single Ti atom adsorbed on the Cu(110) surface at a biaxial tensile strain of 3%
functional: r²SCAN+rVV10
remark: not checked against measurements; the adatom is metastable, as it's lower once it enters or rearranges the surface; a lower route may have been missed
barrier for exchange with a surface atom: 0.309 eV